Calculated properties

Task: estimate the HSE06 result for tetragonal rubidium calcium chloride (Rb3Ca2Cl7) (space group I4/mmm).
Answer: theoretical energy gap 6.25 eV

Q: What does HSE06 give for CsGd2CuTe4 (space group C2/m)?
A: The theoretical energy gap is 0.99 eV.